BaZn₂Ga₆ in No. 123, neutral V_Ga (10-fold site), 36 atoms/cell
functional: GGA-PBEsol
density of states within about 0.4 eV of the Fermi energy: 0.340 states/eV per atom

211 MAX phase Nb₂AlC
functional: r²SCAN
density of states within about 0.4 eV of the Fermi energy: 0.352 states/eV per atom

Ti₃WZn₂ in No. 123, Hg_Zn, 1 out of 8
functional: HSEsol
density of states within about 0.4 eV of the Fermi energy: 0.568 states/eV per atom

CaFe4Sb12 in Im-3, Si substituting for Sb, 1 in 24
functional: GGA-PBEsol
density of states within about 0.4 eV of the Fermi energy: 0.712 states/eV per atom
spin polarization near the Fermi level: -46.31 %
net spin magnetization integrated over the cell: 4.777 μ_B
max. atomic spin moment ms: 0.687 μ_B

RhPd₃Ge₄ in No. 6
functional: HSEsol
density of states within about 0.4 eV of the Fermi energy: 0.217 states/eV per atom

SrCo₂Ga₅ in No. 71
functional: r²SCAN
density of states within about 0.4 eV of the Fermi energy: 0.578 states/eV per atom

Sc₄SbTeSeS in No. 10
functional: HSE
density of states within about 0.4 eV of the Fermi energy: 0.367 states/eV per atom
Hill shear modulus: 50.34 GPa
E_Hill: 125.4 GPa
maximum zone-centre vibrational frequency of the computational cell: 324.4 cm-1
energy relative to the composition-weighted average of Sc₄SbTeSe₂ and Sc₄SbTeS₂ in their P2/m forms: -9.343 meV atom⁻¹
VRH Poisson's ratio: 0.245

MgAuAg₃ in No. 15, Cu_Mg, 1 out of 6
functional: GGA-PBEsol
density of states within about 0.4 eV of the Fermi energy: 0.266 states/eV per atom

V₁₀Mo in No. 12
functional: r²SCAN
density of states within about 0.4 eV of the Fermi energy: 1.442 states/eV per atom

Sr₂Pd₃ in No. 15, Ba_Sr, 1 out of 12
functional: r2SCAN+rVV10
density of states within about 0.4 eV of the Fermi energy: 0.283 states/eV per atom

ZrNbN₂ in No. 186, Hf_Zr, doped with 12.5% hafnium
functional: BEEF-vdW
remark: doubtful: the cells may differ in a second way, such as a distortion that only some of them made, so their differences needn't come from the stated change
density of states within about 0.4 eV of the Fermi energy: 0.391 states/eV per atom

Sr₃Al₂Si₂ in No. 12, Sn_Al, 1 out of 10
functional: r²SCAN
density of states within about 0.4 eV of the Fermi energy: 0.304 states/eV per atom

CaRhAl₅ in No. 123, Na_Ca, 1 out of 4
functional: HSE
remark: doubtful
density of states within about 0.4 eV of the Fermi energy: 0.314 states/eV per atom

TiAgZn₆ in No. 123, Au_Zn (next to 2 Ag, 2 Ti and 8 Zn), 1 out of 24
functional: GGA-PBEsol
density of states within about 0.4 eV of the Fermi energy: 0.370 states/eV per atom

Zr₂PtNi₃Si₄ in No. 115, neutral Si_Pt, 40 atoms/cell
functional: HSE
density of states within about 0.4 eV of the Fermi energy: 0.300 states/eV per atom

BaCa₃Pd₈ in No. 156
functional: vdW-DF3-opt2
density of states within about 0.4 eV of the Fermi energy: 0.423 states/eV per atom

BaCu₂Ga₅ in No. 71, Co_Cu, 1 out of 8
functional: HSE03
density of states within about 0.4 eV of the Fermi energy: 0.296 states/eV per atom

Zr5Sn3C in P63/mcm, neutral Zr vacancy (17-fold site), 36-atom cell
functional: HISS
remark: doubtful: the average over energy may be far from the value at the Fermi level itself, and can even change the other way
density of states within about 0.4 eV of the Fermi energy: 0.431 states/eV per atom

MgYZn in No. 157, Cd_Mg, 1 out of 9
functional: HSE
density of states within about 0.4 eV of the Fermi energy: 0.518 states/eV per atom

CaCuBN in P4/nmm, neutral B vacancy, 32-atom cell
functional: r²SCAN
density of states within about 0.4 eV of the Fermi energy: 0.251 states/eV per atom

TiV₂SnO in No. 63
functional: optPBE-vdW
density of states within about 0.4 eV of the Fermi energy: 0.706 states/eV per atom

La₆Sb₃As₂Te in No. 12, neutral V_La (next to 3 As and 3 Sb), 36 atoms/cell
functional: HISS
density of states within about 0.4 eV of the Fermi energy: 0.121 states/eV per atom

Hf₃Pd₄ in No. 148, neutral Oᵢ, 28 atoms/cell
functional: HSE
density of states within about 0.4 eV of the Fermi energy: 0.443 states/eV per atom

MnSn₂ in No. 140, Nb_Mn, 1 out of 8
functional: GGA-PBEsol
density of states within about 0.4 eV of the Fermi energy: 0.610 states/eV per atom
spin polarization near the Fermi level: -20.45 %
net spin magnetization integrated over the cell: 14.2 μ_B
max. atomic spin moment ms: 2.645 μ_B

BaTa₄O₆ in No. 123, K_Ba, 1 out of 4
functional: GAM
density of states within about 0.4 eV of the Fermi energy: 0.204 states/eV per atom

Co13Ni3 in Amm2
functional: GGA-PBEsol
density of states within about 0.4 eV of the Fermi energy: 0.957 states/eV per atom
spin polarization near the Fermi level: -55.79 %
max. atomic spin moment ms: 1.666 μ_B

TaRu3B in Pm-3m, neutral Ru-on-B antisite, 40-atom cell
functional: GGA-PBEsol
density of states within about 0.4 eV of the Fermi energy: 0.497 states/eV per atom

BaAuZn₂Si in No. 107, Al_Zn, 1 out of 10
functional: HSE
density of states within about 0.4 eV of the Fermi energy: 0.314 states/eV per atom

SrScSb in No. 129, Ti_Sc, 1 out of 8
functional: HISS
density of states within about 0.4 eV of the Fermi energy: 0.395 states/eV per atom
spin polarization near the Fermi level: -15.00 %
net spin magnetization integrated over the cell: 3.07 μ_B
max. atomic spin moment ms: 2.023 μ_B

SiBi3O7 in P63, neutral O vacancy (3-fold site), 44-atom cell
functional: HISS
density of states within about 0.4 eV of the Fermi energy: 0.252 states/eV per atom

TiNbZn₄ in No. 216
functional: optB88-vdW
density of states within about 0.4 eV of the Fermi energy: 0.985 states/eV per atom

Sc₃Ru₃Ge₂Si in No. 189, neutral V_Sc, 27 atoms/cell
functional: LDA
density of states within about 0.4 eV of the Fermi energy: 0.477 states/eV per atom